Simulation summary

formula; symmetry; case; theory; result
Zn2AuAg; Cm, no. 8; -; r2SCAN; DOS at E_F 0.23 per eV per atom
LaCrFe11; Imm2; -; r2SCAN; "on-site magnetic moment m_La -0.34 μ_B; on-site magnetic moment m_Cr -3.01 μ_B"
Sn4Pt2Ba3; C2/m, no. 12; -; r2SCAN; "elastic modulus c11 57.2 GPa; elastic modulus c12 45.9 GPa; elastic modulus c13 33.3 GPa; elastic modulus c22 82.8 GPa; elastic modulus c23 38.4 GPa; elastic modulus c33 71.6 GPa"
RuSc2Si2; C2/m, no. 12; -; r2SCAN; "elastic modulus c44 71.9 GPa; elastic modulus c55 73.6 GPa; elastic modulus c66 94.5 GPa; elastic modulus c15 -8.8 GPa; elastic modulus c25 0.9 GPa; elastic modulus c35 20.4 GPa"
V5Ge2Si; I4/mcm, no. 140; -; r2SCAN; "silicon 3p occupation number per atom 3.1; centroid of the occupied Si 3p PDOS (E_F = 0) -4.37 eV"
MgCu6O8; Fm-3m, no. 225; -; r2SCAN; "⟨q_Bader⟩(Cu) 1.15 e; ⟨q_Bader⟩(Mg) 1.77 e; ⟨q_Bader⟩(O) -1.09 e"
InMg11La; C2/m, no. 12; -; r2SCAN; "absorptive part of the interband relative permittivity at 0.5 eV 73; absorptive part of the interband relative permittivity at 0.75 eV 67; absorptive part of the interband relative permittivity at 1 eV 61; absorptive part of the interband relative permittivity at 1.25 eV 60; absorptive part of the interband relative permittivity at 1.5 eV 43; absorptive part of the interband relative permittivity at 2 eV 19"
In4GaSn2; R-3m; 119Sn Mössbauer spectrum; r2SCAN; "chemical isomer shift of tin relative to SnO2 or CaSnO3 2.47 mm/s; QS(Sn) -0.55 mm/s; main component V_zz of the EFG tensor at Sn 6.61 ×10²¹ V/m²; asymmetry parameter of the electric field gradient at Sn 0.00"